Calculations on an O atom (bonded to 1 In, 1 Ga and 1 Zn; to 1 In, 1 Ga and 2 Zn without the defect; 2.84 Å from the defect) at an O vacancy (charge 0; the missing O was bonded to 1 In and 2 Ga; nearest metals Ga at 1.7 Å, In at 1.9 Å, Ga at 2.4 Å, In at 3.3 Å and Ga at 3.4 Å) in amorphous InGaZnO₄ cooled from the melt at 3 K/ps with r²SCAN (remark: not checked against measurements; a learned potential made the glass; with the core hole its sign may differ) yield an initial-state O 1s core-level shift (CLS) from the mean O binding energy in the defect-free film of -0.09 eV and a change in the atom's initial-state O 1s binding energy on introducing the defect of -0.15 eV.